Computed values

With r²SCAN+rVV10, we obtain for tetragonal Bi<sub>2</sub>Ni<sub>2</sub>MgTh (space group P-4m2, No. 115) a heat of formation of -0.40 eV atom⁻¹.

With DFT-r2SCAN, we obtain for orthorhombic MgBa<sub>2</sub>F<sub>6</sub> (space group Cmce, No. 64) a heat of formation of -4.07 eV atom⁻¹.

With r²SCAN+rVV10, we obtain for orthorhombic TlCsTeS<sub>2</sub> (space group Cmc2<sub>1</sub>, No. 36) a heat of formation of -0.65 eV atom⁻¹.

With r²SCAN+rVV10, we obtain for orthorhombic SiS<sub>2</sub> a heat of formation of -0.75 eV atom⁻¹. Experimentally, it has a formation enthalpy of -250.6 kJ/mol (298 K).

With DFT-r2SCAN, we obtain for orthorhombic VCoO<sub>4</sub> (space group Cmmm, No. 65) a heat of formation of -1.92 eV atom⁻¹.

With r²SCAN+rVV10, we obtain for KBaGe6 (space group P-6m2) a heat of formation of -0.20 eV atom⁻¹.

With DFT-r2SCAN, we obtain for tetragonal AlReMo<sub>2</sub>Si<sub>5</sub> (space group I4mm, No. 107) a heat of formation of -0.48 eV atom⁻¹.

Calculations on MgBeS4 (space group P21) with DFT-r2SCAN yield a heat of formation of -0.79 eV atom⁻¹.